First-principles data

| compound | theory | VBO (KCl relative to SrCuAs) [eV] | CBO (KCl relative to SrCuAs) [eV] |
|---|---|---|---|
| Fm-3m KCl(100) on P63/mmc SrCuAs(10-10) | r²SCAN+rVV10 with HSE06 band edges | -6.00 | 0.0705 |